First-principles data

With r2SCAN on r2SCAN+rVV10 geometries, we obtain for the bare, unpassivated (001) surface of the monoclinic polymorph of HfO2 (remark: the surface is metastable, as it has a lower form) an ε∞,zz at the centre of a thin slab (z along the slab normal) of 4.2.
With r2SCAN on r2SCAN+rVV10 geometries, we obtain for H–Ge(100)(2×1) with one Ge–H bond per dimer atom an ε∞,zz at the centre of a thin slab (z along the slab normal) of 13.7.
Calculations on amorphous quaternary In-Ga-Zn-O oxide, In:Ga:Zn = 2:1:2 by atom count with r²SCAN (remark: a learned potential made the glass) yield a high-frequency dielectric constant of 4.21 and a density of 6.03 g/cm³.
Calculations on amorphous In–Zn mixed oxide, In:Zn = 2:1 in at.% with DD-PBE0 (remark: a learned potential made the glass) yield a high-frequency dielectric constant of 4.06.
With r2SCAN on r2SCAN+rVV10 geometries, we obtain for a clean anatase-TiO2(001) slab (remark: the real surface's full reconstruction is left out) an ε∞,zz at the centre of a thin slab (z along the slab normal) of 5.8.
Calculations on a clean GaSb(110) slab with r2SCAN on r2SCAN+rVV10 geometries yield an ε∞,zz at the centre of a thin slab (z along the slab normal) of 14.8.
Calculations on hydroxyl-terminated alpha-Al2O3(0001) with 5.1 terminal and 5.1 bridging OH groups per square nanometer with r2SCAN on r2SCAN+rVV10 geometries yield an ε∞,zz at the centre of a thin slab (z along the slab normal) of 3.1.
Calculations on amorphous quaternary In-Ga-Zn-O oxide, In:Ga:Zn = 1:1:4 by atom count with DD-PBE0 (remark: a learned potential made the glass) yield a high-frequency dielectric constant of 3.67.
With r²SCAN, we obtain for amorphous In–Ga mixed oxide, In:Ga = 1:5 in at.% (remark: a learned potential made the glass) a high-frequency dielectric constant of 3.67 and a density of 5.50 g/cm³.
With DD-PBE0, we obtain for amorphous quaternary In-Ga-Zn-O oxide, In:Ga:Zn = 1:3:2 by atom count (remark: a learned potential made the glass) a high-frequency dielectric constant of 3.40.
Calculations on β-Si3N4(0001) with 6.0 F and 6.0 NH per nm² with r2SCAN on r2SCAN+rVV10 geometries yield an ε∞,zz at the centre of a thin slab (z along the slab normal) of 4.0.